We ran r2SCAN on Al2Fe3B2 (No. 10) and found that its average net Bader charge per Fe atom is -0.63 e, its average net Bader charge per Al atom is 1.77 e and its average net Bader charge per B atom is -0.82 e.
When Cu6Pd5Fe (No. 71) is calculated with r2SCAN, the average net Bader charge per Fe atom is 0.70 e, the average net Bader charge per Pd atom is -0.34 e and the average net Bader charge per Cu atom is 0.16 e.
We ran r2SCAN on In2Zn9La (No. 166) and found that its average net Bader charge per La atom is 1.37 e, its average net Bader charge per Zn atom is -0.17 e and its average net Bader charge per In atom is 0.07 e.
We ran r2SCAN on ZnLaCa2 (No. 139) and found that its average net Bader charge per La atom is 0.61 e and its average net Bader charge per Zn atom is -2.26 e.
We ran r2SCAN on Y3Co6Al2 (Im-3m) and found that its average net Bader charge per Y atom is 1.44 e, its average net Bader charge per Co atom is -1.01 e and its average net Bader charge per Al atom is 0.97 e.
We ran r2SCAN on Pt4TaCa2Ge3 (No. 115) and found that its average net Bader charge per Ca atom is 1.44 e, its average net Bader charge per Ta atom is 1.40 e, its average net Bader charge per Pt atom is -1.19 e and its average net Bader charge per Ge atom is 0.16 e.
When AlPd6Se2 (No. 107) is calculated with r2SCAN, the average net Bader charge per Pd atom is -0.24 e, the average net Bader charge per Al atom is 1.79 e and the average net Bader charge per Se atom is -0.18 e.
We ran r2SCAN on Sn4PdIr3Ba2 (No. 115) and found that its average net Bader charge per Ba atom is 1.29 e, its average net Bader charge per Ir atom is -1.27 e, its average net Bader charge per Pd atom is -0.60 e and its average net Bader charge per Sn atom is 0.46 e.
We ran r2SCAN on MoV12Si3 (No. 47) and found that its average net Bader charge per V atom is 0.48 e, its average net Bader charge per Mo atom is -1.37 e and its average net Bader charge per Si atom is -1.46 e.
We ran r2SCAN+rVV10 on C20H16Cl2O4S2 (No. 2) and found that its average net Bader charge per C atom is -0.03 e, its average net Bader charge per H atom is 0.08 e, its average net Bader charge per O atom is -1.37 e, its average net Bader charge per S atom is 2.65 e and its average net Bader charge per Cl atom is -0.23 e.
When Sn2Au7Cs4 (No. 166) is calculated with r2SCAN, the average net Bader charge per Cs atom is 0.76 e, the average net Bader charge per Au atom is -0.53 e and the average net Bader charge per Sn atom is 0.32 e.
When Ni2IrGa3 (P4/mmm) is calculated with r2SCAN, the average net Bader charge per Ni atom is -0.33 e, the average net Bader charge per Ir atom is -0.94 e and the average net Bader charge per Ga atom is 0.53 e.
We ran r2SCAN+rVV10 on SnZr4Se8 (No. 166) and found that its average net Bader charge per Zr atom is 1.90 e, its average net Bader charge per Sn atom is 1.15 e and its average net Bader charge per Se atom is -1.10 e.
When CuSeO3 (cupric selenite) (No. 12) is calculated with r2SCAN+U+rVV10, the average net Bader charge per Cu atom is 1.23 e, the average net Bader charge per Se atom is 2.10 e and the average net Bader charge per O atom is -1.11 e.
When VZr9O20 (No. 1) is calculated with r2SCAN+U, the average net Bader charge per Zr atom is 2.68 e, the average net Bader charge per V atom is 2.23 e and the average net Bader charge per O atom is -1.32 e.
We ran r2SCAN on UCsP3O11 (No. 14) and found that its average net Bader charge per Cs atom is 0.93 e, its average net Bader charge per U atom is 3.18 e, its average net Bader charge per P atom is 3.88 e and its average net Bader charge per O atom is -1.43 e.
When LaPd2SbAs (P4/nmm) is calculated with r2SCAN, the average net Bader charge per La atom is 1.63 e, the average net Bader charge per Pd atom is -0.56 e, the average net Bader charge per Sb atom is -0.15 e and the average net Bader charge per As atom is -0.37 e.
We ran r2SCAN on PtPd2MgO6 (No. 65) and found that its average net Bader charge per Mg atom is 1.77 e, its average net Bader charge per Pd atom is 1.45 e, its average net Bader charge per Pt atom is 1.10 e and its average net Bader charge per O atom is -0.96 e.
We ran r2SCAN on SrSn2F11 (Cmmm) and found that its average net Bader charge per Sr atom is 1.79 e, its average net Bader charge per Sn atom is 2.86 e and its average net Bader charge per F atom is -0.68 e.
We ran r2SCAN+rVV10 on YSrTlCl6 (No. 163) and found that its average net Bader charge per Tl atom is 0.79 e, its average net Bader charge per Sr atom is 1.63 e, its average net Bader charge per Y atom is 2.18 e and its average net Bader charge per Cl atom is -0.77 e.
When Hg2Ce (No. 191) is calculated with r2SCAN, the average net Bader charge per Ce atom is 1.33 e and the average net Bader charge per Hg atom is -0.66 e.
When KCaAsO4·8H2O (No. 38) is calculated with r2SCAN+rVV10, the average net Bader charge per K atom is 0.88 e, the average net Bader charge per Ca atom is 1.68 e, the average net Bader charge per H atom is 0.62 e, the average net Bader charge per As atom is 2.80 e and the average net Bader charge per O atom is -1.28 e.
We ran r2SCAN+rVV10 on PdRhSe4 (P2/m) and found that its average net Bader charge per Pd atom is 0.27 e, its average net Bader charge per Rh atom is 0.31 e and its average net Bader charge per Se atom is -0.15 e.
We ran r2SCAN+U on Pu3KCs4O12 (No. 87) and found that its average net Bader charge per Cs atom is 0.86 e, its average net Bader charge per K atom is 0.87 e, its average net Bader charge per Pu atom is 2.71 e and its average net Bader charge per O atom is -1.04 e.